First-principles data

compound  system  method  remark  s-projected atomic spin population (PAW sphere) [electrons]  α minus β p-electron population in the atom's PAW sphere [electrons]
amorphous In-Ga-Zn oxide (In:Ga:Zn = 2:3:1)  O atom (neighbours Zn at 1.95 Å (which has 4 O), In at 2.11 Å (5 O), In at 2.15 Å (5 O), In at 2.22 Å (6 O); 3.22 Å from the defect) at an O vacancy (charge +1; the missing O was bonded to 2 In, 1 Ga and 1 Zn; nearest metals In at 1.9 Å, Zn at 2.2 Å, In at 2.4 Å, Ga at 2.6 Å and Ga at 3.7 Å)  HSE06 on r²SCAN geometries  a learned potential made the glass; it may ionize in a larger cell; this form is never the stable one in HSE06  0.007  0.043